Computed values

[GGA-PBEsol] monoclinic AlGa2Sb3 [C2/m, No. 12], biaxially strained by +2% in the (001) plane, cell otherwise fixed: density of states within about 0.2 eV of the Fermi energy = 0.358 states/eV per atom, strain energy = 8.079 meV atom⁻¹, average in-plane stress (σ_xx + σ_yy)/2 (tensile > 0) = 2.796 GPa
[GGA-PBE] monoclinic Pb4S4SeZn [Cm, No. 8]: orientationally averaged effective hole mass (harmonic average) = 1.538 mₑ
[GGA-PBEsol] cubic nickel diarsenide [Fm-3m, No. 225], uniaxial [110] strain of +1.5%: D_calc = 7.141 g/cm^3, mean nearest-neighbour (NN) spacing = 2.491 Å, shortest Ni–X distance (X in the first shell) = 2.491 Å, longest Ni–neighbour distance in the first coordination sphere = 2.522 Å, average lateral strain = -0.565 % [experiment: unstrained NiAs2 (rammelsbergite, Pnnm): density = 7.1 g/cm³]
[GGA-PBE] monoclinic GeN4Sn2 [P2_1/m, No. 11], (001) in-plane biaxial strain of +1%: longest N–neighbour distance in the first coordination sphere = 2.080 Å, (001) out-of-plane strain = -0.992 %
[GGA-PBEsol] orthorhombic NiRu3 [Immm, No. 71], P = 4.5 GPa: longest Ni–neighbour distance in the first coordination sphere = 2.739 Å, change in cell volume = -1.438 %
[SCAN] hexagonal CCr2N [P-6m2, No. 187], uniaxial [0001] strain of -4.5%: density of states within about 0.2 eV of the Fermi energy = 0.447 states/eV per atom
[revPBE] NaLiFe2P2 [P4mm], +1% biaxial strain in the (001) plane: calculated energy gap = 0.00 eV
[GGA-PBE] orthorhombic Ba3O9Ti2Zr [Cmmm, No. 65], uniaxial [100] strain of -1.5%: strain energy = 2.613 meV atom⁻¹, applied uniaxial stress (σ > 0 for tension) = -3.881 GPa